Relaxed structures from a DFT study of the reaction N-H* + Al(OiPr)3 → N-Al(OiPr)2* + iPrOH (first ligand exchange) on β-Si3N4(0001) with 6.0 NH2 and 6.0 NH per nm²

They can include metastable forms, forms that only their symmetry keeps from distorting, and reference structures, such as a clean host or a free molecule. Many lattices were held, and may come from another functional. Learned potentials proposed many of the starting structures, and made any amorphous part.

A slab (1 Al, 9 C, 66 H, 69 N, 3 O and 45 Si atoms), relaxed in r2SCAN+rVV10 with the first 60 atoms held:
193
Lattice="13.1581 0 0 -6.5791 11.3953 0 0 0 27.5" pbc="T T F"
H 10.907 0.976 6
H 6.859 1.361 6
H 1.971 1.461 6
H 4.328 4.775 6
H 0.28 5.159 6
H 8.55 5.26 6
H -2.251 8.573 6
H 6.859 8.958 6
H 1.971 9.058 6
H 4.546 1.866 6.36
H -0.657 2.727 6.36
H 9.269 3.005 6.359
H -2.033 5.664 6.36
H 5.922 6.525 6.36
H 2.689 6.803 6.359
H 4.546 9.463 6.36
H -0.657 10.323 6.36
H -3.89 10.602 6.359
N 8.772 0 7.197
Si 10.487 0.212 7.197
Si 7.731 1.379 7.197
Si 1.52 2.207 7.197
N -0.203 2.392 7.197
N 4.609 2.426 7.197
N 8.752 2.779 7.197
N 2.193 3.798 7.197
Si 3.908 4.011 7.197
Si 1.152 5.177 7.197
Si 8.099 6.006 7.197
N -1.97 6.225 7.197
N 6.376 6.191 7.197
N 2.173 6.577 7.197
N -4.386 7.597 7.197
Si -2.672 7.809 7.197
Si 7.731 8.975 7.197
Si 1.52 9.804 7.197
N -0.203 9.989 7.197
N 4.609 10.023 7.197
N -4.406 10.375 7.197
N 4.386 0 8.649
N 10.985 1.02 8.649
N 1.97 1.372 8.649
N 6.783 1.406 8.649
Si 5.059 1.591 8.649
Si -1.152 2.42 8.649
Si 9.251 3.586 8.649
N -2.193 3.799 8.649
N 4.406 4.818 8.649
N 0.203 5.205 8.649
N 8.549 5.171 8.649
Si -1.52 5.389 8.649
Si 5.427 6.218 8.649
Si 2.672 7.384 8.649
N 4.386 7.597 8.649
N -2.173 8.617 8.649
N 1.97 8.969 8.649
N 6.782 9.003 8.649
Si 5.059 9.188 8.649
Si -1.152 10.017 8.649
Si -3.908 11.183 8.649
N 8.77 0.001 10.114
Si 10.489 0.207 10.099
Si 7.738 1.394 10.1
Si 1.506 2.207 10.102
N -0.219 2.394 10.096
N 4.615 2.41 10.096
N 8.759 2.796 10.096
N 2.192 3.797 10.13
Si 3.912 3.995 10.099
Si 1.158 5.185 10.101
Si 8.089 6.008 10.1
N -1.96 6.213 10.096
N 6.362 6.188 10.094
N 2.182 6.586 10.092
N -4.386 7.598 10.126
Si -2.665 7.798 10.103
Si 7.74 8.986 10.102
Si 1.506 9.81 10.086
N -0.219 9.984 10.099
N 4.613 10.011 10.101
N -4.4 10.391 10.097
N 10.97 1.024 11.544
N 6.795 1.418 11.549
Si 2.675 7.393 11.545
N 1.972 8.974 11.533
N 1.956 1.379 11.557
Si 5.08 1.584 11.558
Si -1.165 2.413 11.557
Si 9.245 3.604 11.56
N 4.406 4.8 11.554
N 0.217 5.222 11.557
N 8.536 5.18 11.554
Si -1.504 5.391 11.56
Si 5.42 6.198 11.552
N 4.392 7.591 11.649
N -2.176 8.6 11.556
N 6.799 9.005 11.561
Si 5.079 9.182 11.555
Si -1.163 9.996 11.565
Si -3.909 11.202 11.557
N -2.193 3.805 11.655
N -2.188 11.39 11.656
N -0.161 2.403 12.942
N 4.579 2.453 12.939
N 8.731 2.746 12.944
N 6.428 6.206 12.935
N -1.999 6.264 12.943
N 2.181 6.529 12.945
Si 1.541 9.855 12.947
N 4.584 10.07 12.931
N -4.411 10.336 12.944
Si 10.485 0.245 13.017
Si 7.712 1.375 13.023
Si 1.537 2.208 13.023
Si 3.9 4.014 13.015
Si 1.139 5.16 13.022
Si 8.126 6.004 13.021
Si -2.673 7.83 13.031
Si 7.741 8.961 13.015
N -0.149 9.968 12.951
N 8.78 0.016 13.105
N 2.193 3.802 13.174
N -4.385 7.595 13.166
H 4.195 1.821 13.642
H 9.473 2.709 13.644
H -0.517 3.054 13.643
H -2.382 5.631 13.645
H 2.974 6.407 13.583
H -3.642 10.281 13.617
H 6.022 6.79 13.661
H -0.504 10.598 13.673
H 4.964 9.656 13.777
H 1.746 8 14.295
H 3.099 8.89 14.296
N 6.755 1.229 14.435
N 2.114 1.394 14.431
N 4.334 4.925 14.42
N 0.153 5.101 14.435
N 8.678 5.195 14.438
N -2.29 8.735 14.443
N 2.083 8.968 14.404
N 10.863 1.087 14.459
N 6.763 8.968 14.465
H 1.839 0.434 14.579
H 8.363 4.254 14.624
H 5.32 5.049 14.609
H -0.477 5.874 14.607
H 11.82 1.297 14.7
H 6.11 1.966 14.678
H -1.343 8.848 14.794
H 6.572 9.876 14.874
H 7.274 0.874 15.239
H 7.115 8.36 15.194
H -2.913 8.534 15.214
H 10.3 0.785 15.252
H 2.077 1.933 15.286
H 3.837 4.656 15.26
H 0.657 4.856 15.279
H 8.732 5.753 15.279
H 3.715 7.194 15.905
Al 1.782 9.534 16.231
O 0.144 8.993 16.425
O 2.038 11.251 16.411
H 8.815 2.456 16.848
H 1.515 6.504 16.824
H -2.168 10.287 16.772
C 3.483 7.392 16.97
H -2.076 7.674 17.051
O 3.011 8.706 17.124
H 2.785 5.35 17.308
H 10.869 1.042 17.396
H 7.211 1.907 17.371
C 2.429 6.382 17.413
H 5.502 7.987 17.429
H -0.843 11.245 17.438
C 8.276 1.896 17.62
H 5.213 6.241 17.606
C -0.575 9.112 17.639
C -1.456 10.354 17.601
C 8.804 0.471 17.681
C 4.778 7.235 17.753
H -0.711 6.976 17.93
C -1.377 7.841 17.877
C 10.272 0.435 18.086
H 4.061 10.803 18.065
H 1.648 11.319 18.449
H 2.178 6.55 18.465
H 0.13 9.218 18.485
H -2.012 10.478 18.536
H 8.413 2.406 18.578
H 4.59 7.381 18.821
H -1.947 7.898 18.81
H 10.406 0.842 19.093

A slab (1 Al, 9 C, 66 H, 69 N, 3 O and 45 Si atoms), relaxed in r2SCAN+rVV10 with the first 60 atoms held:
193
Lattice="13.1581 0 0 -6.5791 11.3953 0 0 0 27.5" pbc="T T F"
H 10.907 0.976 6
H 6.859 1.361 6
H 1.971 1.461 6
H 4.328 4.775 6
H 0.28 5.159 6
H 8.55 5.26 6
H -2.251 8.573 6
H 6.859 8.958 6
H 1.971 9.058 6
H 4.546 1.866 6.36
H -0.657 2.727 6.36
H 9.269 3.005 6.359
H -2.033 5.664 6.36
H 5.922 6.525 6.36
H 2.689 6.803 6.359
H 4.546 9.463 6.36
H -0.657 10.323 6.36
H -3.89 10.602 6.359
N 8.772 0 7.197
Si 10.487 0.212 7.197
Si 7.731 1.379 7.197
Si 1.52 2.207 7.197
N -0.203 2.392 7.197
N 4.609 2.426 7.197
N 8.752 2.779 7.197
N 2.193 3.798 7.197
Si 3.908 4.011 7.197
Si 1.152 5.177 7.197
Si 8.099 6.006 7.197
N -1.97 6.225 7.197
N 6.376 6.191 7.197
N 2.173 6.577 7.197
N -4.386 7.597 7.197
Si -2.672 7.809 7.197
Si 7.731 8.975 7.197
Si 1.52 9.804 7.197
N -0.203 9.989 7.197
N 4.609 10.023 7.197
N -4.406 10.375 7.197
N 4.386 0 8.649
N 10.985 1.02 8.649
N 1.97 1.372 8.649
N 6.783 1.406 8.649
Si 5.059 1.591 8.649
Si -1.152 2.42 8.649
Si 9.251 3.586 8.649
N -2.193 3.799 8.649
N 4.406 4.818 8.649
N 0.203 5.205 8.649
N 8.549 5.171 8.649
Si -1.52 5.389 8.649
Si 5.427 6.218 8.649
Si 2.672 7.384 8.649
N 4.386 7.597 8.649
N -2.173 8.617 8.649
N 1.97 8.969 8.649
N 6.782 9.003 8.649
Si 5.059 9.188 8.649
Si -1.152 10.017 8.649
Si -3.908 11.183 8.649
Si 10.49 0.202 10.096
Si 7.74 1.388 10.1
Si 1.507 2.207 10.101
N -0.215 2.398 10.089
N 4.615 2.41 10.094
N 8.757 2.795 10.095
N 2.194 3.799 10.133
Si 3.914 3.995 10.098
Si 1.159 5.19 10.1
Si 8.086 6.006 10.103
N -1.963 6.213 10.094
N 6.36 6.194 10.095
N 2.182 6.59 10.095
N -4.387 7.598 10.139
Si -2.664 7.799 10.104
Si 7.737 8.987 10.099
Si 1.506 9.801 10.11
N -0.22 9.983 10.097
N 4.616 10.01 10.089
N -4.4 10.387 10.095
N 2.193 11.393 10.123
N 10.997 1.01 11.536
Si -1.16 2.414 11.548
Si 5.063 9.188 11.549
N 1.956 1.37 11.553
N 6.795 1.416 11.55
Si 5.079 1.577 11.552
Si 9.243 3.601 11.56
N -2.195 3.802 11.646
N 4.416 4.798 11.551
N 0.214 5.222 11.553
N 8.526 5.178 11.562
Si -1.507 5.387 11.556
Si 5.41 6.209 11.55
Si 2.658 7.403 11.559
N -2.174 8.599 11.563
N 1.948 8.973 11.567
N 6.785 9.015 11.555
Si -1.153 9.999 11.565
Si -3.909 11.194 11.556
N 4.381 7.598 11.654
N -2.191 11.386 11.65
N -0.146 2.431 12.922
N 4.571 2.44 12.933
N 8.746 2.731 12.943
N 6.418 6.224 12.935
N -2.033 6.25 12.938
N 2.188 6.5 12.937
N -0.152 10.01 12.949
N 4.559 10.059 12.929
N -4.41 10.317 12.944
Si 10.478 0.252 13.003
Si 7.725 1.358 13.015
Si 1.542 2.205 13.014
Si 3.907 4.009 13.005
Si 1.146 5.145 13.012
Si 8.112 6.004 13.027
Si -2.689 7.826 13.025
Si 7.715 8.958 13.006
N 8.78 0.007 13.144
Si 1.549 9.809 13.059
N 2.205 3.791 13.177
N 8.755 7.6 13.209
H 4.047 9.427 13.549
H 4.164 1.81 13.624
H 9.514 2.653 13.616
H -0.486 3.106 13.608
H -2.45 5.611 13.616
H 2.955 6.435 13.607
H 6.034 6.836 13.649
H -3.641 10.251 13.614
H -0.489 10.697 13.627
H 1.85 7.986 14.328
N 10.921 1.164 14.389
N 6.739 1.261 14.428
N 2.102 1.379 14.426
N 4.376 4.888 14.424
N 0.13 5.057 14.403
N 8.662 5.173 14.432
N -2.247 8.732 14.428
H 6.183 9.911 14.437
H 11.904 1.384 14.48
H 5.375 5.019 14.534
H -0.547 5.799 14.521
H -1.265 8.962 14.525
N 2.072 8.975 14.454
N 6.686 9.021 14.458
H 1.806 0.421 14.555
H 6.089 2.012 14.612
H 8.402 4.206 14.566
H 10.56 0.701 15.227
H 7.264 1.008 15.257
H 2.015 1.912 15.282
H 3.988 4.464 15.259
H 0.626 4.886 15.268
H 8.682 5.699 15.294
H -2.622 8.371 15.296
H 5.094 8.476 15.305
H 7.31 9.027 15.264
H 0.074 7.416 16.015
O 4.399 8.226 15.98
Al 2.777 9.25 16.097
H 5.917 6.951 16.45
O 3.253 10.875 16.455
H -0.083 9.925 16.596
H 3.639 5.871 16.732
H 9.101 2.004 16.757
C 5.095 7.425 17.001
C 0.076 7.19 17.086
H 0.654 6.275 17.244
H 11.519 1.411 17.257
H 7.796 0.966 17.373
H -0.956 7.007 17.406
C 4.169 6.362 17.548
O 2.051 8.504 17.47
C 8.804 1.338 17.575
C 9.793 0.184 17.681
H 6.315 9.09 17.662
C -0.087 9.632 17.653
C 0.706 8.346 17.85
C 11.185 0.702 18.022
H -1.129 9.511 17.967
H 4.762 5.617 18.086
C 5.633 8.343 18.077
H 5.324 11.276 18.064
H 3.432 6.801 18.22
H 0.353 10.444 18.238
H 8.773 1.919 18.503
H 2.881 10.9 18.485
H 4.804 8.86 18.57
H 6.173 7.763 18.83
H 0.695 8.099 18.925
H 11.188 1.215 18.988

A slab (1 Al, 9 C, 66 H, 69 N, 3 O and 45 Si atoms), relaxed in r2SCAN+rVV10 with the first 60 atoms held:
193
Lattice="13.1581 0 0 -6.5791 11.3953 0 0 0 27.5" pbc="T T F"
H 10.907 0.976 6
H 6.859 1.361 6
H 1.971 1.461 6
H 4.328 4.775 6
H 0.28 5.159 6
H 8.55 5.26 6
H -2.251 8.573 6
H 6.859 8.958 6
H 1.971 9.058 6
H 4.546 1.866 6.36
H -0.657 2.727 6.36
H 9.269 3.005 6.359
H -2.033 5.664 6.36
H 5.922 6.525 6.36
H 2.689 6.803 6.359
H 4.546 9.463 6.36
H -0.657 10.323 6.36
H -3.89 10.602 6.359
N 8.772 0 7.197
Si 10.487 0.212 7.197
Si 7.731 1.379 7.197
Si 1.52 2.207 7.197
N -0.203 2.392 7.197
N 4.609 2.426 7.197
N 8.752 2.779 7.197
N 2.193 3.798 7.197
Si 3.908 4.011 7.197
Si 1.152 5.177 7.197
Si 8.099 6.006 7.197
N -1.97 6.225 7.197
N 6.376 6.191 7.197
N 2.173 6.577 7.197
N -4.386 7.597 7.197
Si -2.672 7.809 7.197
Si 7.731 8.975 7.197
Si 1.52 9.804 7.197
N -0.203 9.989 7.197
N 4.609 10.023 7.197
N -4.406 10.375 7.197
N 4.386 0 8.649
N 10.985 1.02 8.649
N 1.97 1.372 8.649
N 6.783 1.406 8.649
Si 5.059 1.591 8.649
Si -1.152 2.42 8.649
Si 9.251 3.586 8.649
N -2.193 3.799 8.649
N 4.406 4.818 8.649
N 0.203 5.205 8.649
N 8.549 5.171 8.649
Si -1.52 5.389 8.649
Si 5.427 6.218 8.649
Si 2.672 7.384 8.649
N 4.386 7.597 8.649
N -2.173 8.617 8.649
N 1.97 8.969 8.649
N 6.782 9.003 8.649
Si 5.059 9.188 8.649
Si -1.152 10.017 8.649
Si -3.908 11.183 8.649
N 8.77 0 10.114
Si 10.489 0.206 10.098
Si 7.739 1.394 10.1
Si 1.506 2.207 10.102
N -0.218 2.394 10.094
N 4.615 2.41 10.095
N 8.76 2.795 10.095
N 2.192 3.798 10.129
Si 3.912 3.995 10.1
Si 1.158 5.186 10.101
Si 8.088 6.007 10.101
N -1.961 6.213 10.094
N 6.362 6.188 10.094
N 2.181 6.589 10.093
N -4.385 7.598 10.126
Si -2.665 7.798 10.103
Si 7.74 8.986 10.103
Si 1.506 9.809 10.09
N -0.219 9.983 10.099
N 4.612 10.01 10.1
N -4.4 10.391 10.097
N 10.973 1.021 11.542
N 6.795 1.42 11.548
Si 2.672 7.394 11.55
N 1.97 8.975 11.542
N 1.957 1.379 11.557
Si 5.08 1.584 11.558
Si -1.164 2.411 11.556
Si 9.247 3.604 11.559
N 4.405 4.8 11.553
N 0.217 5.224 11.554
N 8.534 5.179 11.554
Si -1.504 5.39 11.558
Si 5.418 6.198 11.551
N 4.389 7.589 11.648
N -2.175 8.6 11.558
N 6.797 9.004 11.561
Si 5.077 9.18 11.553
Si -1.162 9.996 11.565
Si -3.908 11.202 11.558
N -2.192 3.804 11.65
N -2.187 11.39 11.656
N -0.159 2.405 12.939
N 4.576 2.454 12.939
N 8.737 2.743 12.942
N 6.425 6.207 12.934
N -2.007 6.26 12.939
N 4.578 10.065 12.927
N -4.412 10.334 12.944
Si 10.486 0.243 13.013
Si 7.714 1.376 13.02
Si 1.537 2.21 13.022
Si 3.9 4.016 13.015
Si 1.137 5.16 13.02
Si 8.122 6.003 13.022
N 2.175 6.533 12.951
Si -2.676 7.829 13.031
Si 7.738 8.96 13.016
Si 1.54 9.856 12.959
N -0.15 9.972 12.952
N 8.781 0.017 13.106
N 2.193 3.804 13.174
N 8.77 7.593 13.169
H 4.186 1.822 13.639
H 9.482 2.7 13.639
H -0.511 3.061 13.637
H -2.403 5.625 13.633
H 2.971 6.413 13.584
H -3.645 10.275 13.618
H 6.023 6.797 13.657
H -0.503 10.605 13.673
H 4.939 9.641 13.776
N 10.875 1.088 14.449
N 6.751 1.235 14.428
N 2.115 1.395 14.43
N 4.339 4.928 14.421
N 0.133 5.085 14.42
N 8.673 5.187 14.436
H 1.691 8.03 14.362
N -2.29 8.731 14.442
H 3.063 8.882 14.382
N 2.047 8.991 14.45
N 6.758 8.969 14.464
H 1.839 0.435 14.576
H 8.367 4.24 14.611
H 5.328 5.047 14.601
H -0.513 5.849 14.572
H 11.835 1.298 14.679
H 6.097 1.967 14.661
H -1.339 8.882 14.766
H 6.55 9.879 14.857
H 10.321 0.773 15.243
H 7.272 0.895 15.237
H 7.121 8.38 15.203
H -2.887 8.507 15.229
H 2.077 1.932 15.286
H 3.855 4.647 15.265
H 0.632 4.866 15.273
H 8.72 5.735 15.283
H 2.368 6.415 15.892
H -1.829 11.116 16.223
Al 1.701 9.619 16.268
H 4.728 7.113 16.411
O 0.012 9.237 16.357
O 2.113 11.313 16.377
H 9.311 2.492 16.544
C 2.113 6.438 16.957
H 7.637 2.273 17.084
H 1.063 6.73 17.051
H -1.789 8.82 17.197
C -1.455 10.935 17.235
H 11.106 0.819 17.304
O 2.805 8.744 17.256
H 5.938 0.248 17.427
C 8.683 2.108 17.356
H 2.233 5.425 17.359
C -0.94 9.506 17.36
C 4.487 7.074 17.48
C 8.967 0.629 17.578
C 3.018 7.428 17.683
H 4.715 6.07 17.853
C 10.403 0.397 18.031
H 5.122 7.793 18.004
H -2.26 11.13 17.952
H 4.016 10.722 18.125
H 8.899 2.684 18.261
H 8.299 0.271 18.382
C -0.384 9.223 18.75
H 2.794 7.368 18.763
H -0.028 8.192 18.821
H 10.587 0.881 18.995
H 0.46 9.887 18.969
H -1.146 9.381 19.519

A slab (1 Al, 9 C, 66 H, 69 N, 3 O and 45 Si atoms), relaxed in r2SCAN+rVV10 with the first 60 atoms held:
193
Lattice="13.1581 0 0 -6.5791 11.3953 0 0 0 27.5" pbc="T T F"
H 10.907 0.976 6
H 6.859 1.361 6
H 1.971 1.461 6
H 4.328 4.775 6
H 0.28 5.159 6
H 8.55 5.26 6
H -2.251 8.573 6
H 6.859 8.958 6
H 1.971 9.058 6
H 4.546 1.866 6.36
H -0.657 2.727 6.36
H 9.269 3.005 6.359
H -2.033 5.664 6.36
H 5.922 6.525 6.36
H 2.689 6.803 6.359
H 4.546 9.463 6.36
H -0.657 10.323 6.36
H -3.89 10.602 6.359
N 8.772 0 7.197
Si 10.487 0.212 7.197
Si 7.731 1.379 7.197
Si 1.52 2.207 7.197
N -0.203 2.392 7.197
N 4.609 2.426 7.197
N 8.752 2.779 7.197
N 2.193 3.798 7.197
Si 3.908 4.011 7.197
Si 1.152 5.177 7.197
Si 8.099 6.006 7.197
N -1.97 6.225 7.197
N 6.376 6.191 7.197
N 2.173 6.577 7.197
N -4.386 7.597 7.197
Si -2.672 7.809 7.197
Si 7.731 8.975 7.197
Si 1.52 9.804 7.197
N -0.203 9.989 7.197
N 4.609 10.023 7.197
N -4.406 10.375 7.197
N 4.386 0 8.649
N 10.985 1.02 8.649
N 1.97 1.372 8.649
N 6.783 1.406 8.649
Si 5.059 1.591 8.649
Si -1.152 2.42 8.649
Si 9.251 3.586 8.649
N -2.193 3.799 8.649
N 4.406 4.818 8.649
N 0.203 5.205 8.649
N 8.549 5.171 8.649
Si -1.52 5.389 8.649
Si 5.427 6.218 8.649
Si 2.672 7.384 8.649
N 4.386 7.597 8.649
N -2.173 8.617 8.649
N 1.97 8.969 8.649
N 6.782 9.003 8.649
Si 5.059 9.188 8.649
Si -1.152 10.017 8.649
Si -3.908 11.183 8.649
N 8.77 0.001 10.117
Si 10.489 0.207 10.1
Si 7.738 1.393 10.102
Si 1.506 2.207 10.103
N -0.219 2.393 10.095
N 4.617 2.41 10.097
N 8.759 2.795 10.094
N 2.192 3.797 10.129
Si 3.913 3.995 10.1
Si 1.158 5.185 10.101
Si 8.089 6.007 10.101
N -1.96 6.214 10.094
N 6.363 6.188 10.093
N 2.182 6.587 10.091
N -4.385 7.598 10.126
Si -2.665 7.798 10.103
Si 7.74 8.986 10.102
Si 1.506 9.809 10.088
N -0.219 9.984 10.099
N 4.613 10.011 10.1
N -4.4 10.391 10.097
N 10.971 1.021 11.545
Si 2.677 7.393 11.543
N 1.973 8.974 11.536
N 1.957 1.379 11.557
N 6.798 1.417 11.554
Si 5.082 1.585 11.561
Si -1.166 2.412 11.556
Si 9.247 3.603 11.558
N -2.192 3.805 11.649
N 4.406 4.801 11.553
N 0.217 5.224 11.556
N 8.533 5.178 11.554
Si -1.504 5.391 11.558
Si 5.42 6.198 11.551
N 4.392 7.59 11.646
N -2.175 8.601 11.557
N 6.798 9.004 11.561
Si 5.079 9.182 11.554
Si -1.162 9.997 11.565
Si -3.908 11.202 11.558
N -2.187 11.392 11.656
N -0.159 2.412 12.937
N 4.579 2.457 12.941
N 8.743 2.739 12.94
N 6.426 6.208 12.934
N -2.006 6.261 12.94
N 2.185 6.526 12.942
N -0.147 9.967 12.947
N 4.581 10.067 12.929
N -4.412 10.335 12.944
Si 10.487 0.245 13.02
Si 7.719 1.374 13.027
Si 1.537 2.21 13.022
Si 3.9 4.018 13.015
Si 1.14 5.16 13.02
Si 8.123 6.002 13.02
Si -2.675 7.83 13.031
Si 7.739 8.961 13.015
Si 1.542 9.846 12.959
N 8.779 0.009 13.13
N 2.194 3.803 13.175
N 8.771 7.593 13.169
H 4.197 1.826 13.645
H 9.488 2.695 13.637
H -0.512 3.066 13.637
H -2.409 5.626 13.631
H 2.982 6.397 13.573
H -3.643 10.273 13.616
H 6.028 6.805 13.654
H -0.504 10.559 13.699
H 4.936 9.642 13.779
H 1.75 7.963 14.256
H 3.08 8.875 14.348
N 10.878 1.104 14.447
N 6.757 1.271 14.438
N 2.107 1.391 14.43
N 4.328 4.938 14.418
N 0.148 5.105 14.429
N 8.679 5.187 14.431
N -2.293 8.734 14.439
N 2.059 8.934 14.414
N 6.761 8.964 14.465
H 1.833 0.428 14.564
H 8.384 4.236 14.604
H 5.312 5.071 14.61
H -0.516 5.856 14.567
H 11.841 1.323 14.652
H 6.115 2.012 14.674
H -1.35 8.951 14.751
H 6.545 9.874 14.858
H 7.146 8.388 15.204
H -2.886 8.529 15.232
H 10.366 0.74 15.251
H 7.208 0.866 15.25
H 2.044 1.92 15.29
H 3.83 4.672 15.258
H 0.642 4.897 15.288
H 8.727 5.733 15.28
H 2.421 6.613 16.003
O -0.028 9.791 16.111
Al 1.677 9.519 16.223
H -1.859 10.554 16.538
O 2.628 10.95 16.51
H 5.304 11.168 16.801
H 4.631 7.126 16.928
C 2.487 6.886 17.076
C -0.976 10.176 17.082
H 10.41 1.828 17.253
H -1.74 8.159 17.275
O 2.226 8.25 17.251
H 4.738 9.567 17.342
H 6.433 0.764 17.368
H 4.139 5.516 17.491
H 0.45 6.279 17.476
C 3.906 6.585 17.544
C 4.766 10.632 17.591
H 1.643 4.977 17.699
C 3.345 11.168 17.717
C 1.46 6.05 17.829
C -1.394 8.973 17.919
C 9.907 1.258 18.042
C -0.452 11.299 17.968
H 8.878 1.619 18.116
H -0.537 8.603 18.492
H 2.859 10.624 18.544
H 5.319 10.755 18.528
H 0.418 10.959 18.541
H 4.022 6.913 18.581
H -2.195 9.232 18.617
H 5.362 0.23 18.678
H 1.505 6.278 18.898
H 10.416 1.461 18.989

A slab (1 Al, 9 C, 66 H, 69 N, 3 O and 45 Si atoms), relaxed in r2SCAN+rVV10 with the first 60 atoms held:
193
Lattice="13.1581 0 0 -6.5791 11.3953 0 0 0 27.5" pbc="T T F"
H 10.907 0.976 6
H 6.859 1.361 6
H 1.971 1.461 6
H 4.328 4.775 6
H 0.28 5.159 6
H 8.55 5.26 6
H -2.251 8.573 6
H 6.859 8.958 6
H 1.971 9.058 6
H 4.546 1.866 6.36
H -0.657 2.727 6.36
H 9.269 3.005 6.359
H -2.033 5.664 6.36
H 5.922 6.525 6.36
H 2.689 6.803 6.359
H 4.546 9.463 6.36
H -0.657 10.323 6.36
H -3.89 10.602 6.359
N 8.772 0 7.197
Si 10.487 0.212 7.197
Si 7.731 1.379 7.197
Si 1.52 2.207 7.197
N -0.203 2.392 7.197
N 4.609 2.426 7.197
N 8.752 2.779 7.197
N 2.193 3.798 7.197
Si 3.908 4.011 7.197
Si 1.152 5.177 7.197
Si 8.099 6.006 7.197
N -1.97 6.225 7.197
N 6.376 6.191 7.197
N 2.173 6.577 7.197
N -4.386 7.597 7.197
Si -2.672 7.809 7.197
Si 7.731 8.975 7.197
Si 1.52 9.804 7.197
N -0.203 9.989 7.197
N 4.609 10.023 7.197
N -4.406 10.375 7.197
N 4.386 0 8.649
N 10.985 1.02 8.649
N 1.97 1.372 8.649
N 6.783 1.406 8.649
Si 5.059 1.591 8.649
Si -1.152 2.42 8.649
Si 9.251 3.586 8.649
N -2.193 3.799 8.649
N 4.406 4.818 8.649
N 0.203 5.205 8.649
N 8.549 5.171 8.649
Si -1.52 5.389 8.649
Si 5.427 6.218 8.649
Si 2.672 7.384 8.649
N 4.386 7.597 8.649
N -2.173 8.617 8.649
N 1.97 8.969 8.649
N 6.782 9.003 8.649
Si 5.059 9.188 8.649
Si -1.152 10.017 8.649
Si -3.908 11.183 8.649
N 8.77 0.001 10.113
Si 10.489 0.207 10.1
Si 7.739 1.393 10.101
Si 1.505 2.208 10.102
N -0.219 2.394 10.095
N 4.616 2.411 10.096
N 8.761 2.795 10.096
N 2.192 3.798 10.127
Si 3.913 3.995 10.1
Si 1.158 5.185 10.101
Si 8.089 6.007 10.101
N -1.96 6.213 10.095
N 6.363 6.187 10.093
N 2.181 6.587 10.092
N -4.385 7.597 10.124
Si -2.665 7.797 10.102
Si 7.74 8.986 10.101
Si 1.506 9.809 10.088
N -0.219 9.985 10.099
N 4.612 10.01 10.1
N -4.4 10.391 10.096
N 10.974 1.02 11.547
Si 2.674 7.393 11.546
N 1.968 8.973 11.537
N 1.956 1.38 11.557
N 6.797 1.419 11.551
Si 5.081 1.586 11.56
Si -1.164 2.412 11.558
Si 9.247 3.603 11.561
N 4.406 4.8 11.554
N 0.218 5.222 11.556
N 8.534 5.178 11.554
Si -1.502 5.391 11.56
Si 5.419 6.197 11.551
N 4.391 7.588 11.644
N -2.175 8.601 11.555
N 6.798 9.003 11.558
Si 5.078 9.178 11.552
Si -1.164 9.998 11.563
Si -3.909 11.204 11.556
N -2.191 3.805 11.653
N -2.188 11.393 11.654
N -0.16 2.406 12.942
N 4.582 2.456 12.943
N 8.737 2.742 12.944
N 6.426 6.207 12.934
N -1.998 6.265 12.943
N 2.182 6.531 12.947
N 4.579 10.058 12.93
N -4.412 10.336 12.942
Si 10.489 0.236 13.018
Si 7.718 1.372 13.022
Si 1.537 2.21 13.023
Si 3.901 4.017 13.017
Si 1.142 5.161 13.021
Si 8.124 6.003 13.021
Si -2.673 7.832 13.03
Si 7.742 8.96 13.01
Si 1.535 9.854 12.952
N -0.155 9.974 12.95
N 8.783 0.012 13.105
N 2.194 3.802 13.172
N 8.773 7.592 13.162
H 4.191 1.824 13.642
H 9.479 2.706 13.644
H -0.512 3.06 13.642
H -2.386 5.631 13.643
H 2.973 6.412 13.587
H -3.643 10.275 13.614
H 6.023 6.796 13.657
H -0.508 10.611 13.668
H 4.96 9.64 13.773
H 1.732 7.994 14.297
N 6.762 1.224 14.435
N 2.115 1.395 14.429
N 4.329 4.936 14.422
N 0.153 5.098 14.433
N 8.676 5.191 14.437
N -2.309 8.743 14.44
H 3.061 8.91 14.351
N 2.04 8.97 14.422
N 10.882 1.068 14.463
N 6.766 8.967 14.458
H 1.85 0.432 14.576
H 8.365 4.247 14.622
H 5.315 5.063 14.608
H -0.484 5.866 14.597
H 11.841 1.288 14.685
H 6.109 1.951 14.684
H -1.374 8.908 14.803
H 6.574 9.875 14.866
H 7.271 0.857 15.237
H 7.123 8.363 15.189
H -2.933 8.537 15.209
H 10.34 0.733 15.257
H 2.086 1.93 15.286
H 3.841 4.658 15.265
H 0.656 4.868 15.281
H 8.743 5.744 15.28
H 4.153 7.723 15.911
Al 1.673 9.484 16.26
O 2.177 11.153 16.379
H 9.257 2.34 16.482
H -1.522 6.987 16.536
O -0.017 9.193 16.478
H 4.733 9.974 16.757
C 3.954 7.961 16.978
H 0.108 6.624 17.146
H 7.647 2.099 17.188
O 2.614 8.336 17.154
H -2.595 9.282 17.197
H 5.943 8.793 17.312
C 8.72 1.954 17.354
C -0.838 7.118 17.383
C 4.892 9.092 17.388
H 3.507 5.918 17.493
C 9.026 0.479 17.571
H 5.236 6.32 17.61
C -0.588 8.6 17.631
H 10.102 0.383 17.799
C 4.222 6.695 17.778
C -1.86 9.344 18.006
H 9.014 2.542 18.228
H -1.647 10.402 18.176
H -1.274 6.633 18.262
H 4.689 9.377 18.426
H 0.112 8.678 18.48
H 0.59 11.384 18.551
H 4.092 6.894 18.846
C 1.664 11.318 18.753
H -2.308 8.928 18.914
H 1.924 10.269 18.933
H 8.458 0.485 19.667
